Q: What does revTPSS give for NbScCaBaO<sub>6</sub> (R3, No. 146) (remark: doubtful)?
A: The CBM effective mass is 1.47 m₀.